{"formula": "CCCC adsorbed on Ru(10-15)", "xc": "rev-vdW-DF2", "remark": "this method missed its lab check", "formation energy with CH₄(g) and H₂(g) as reference states [eV]": 4.96}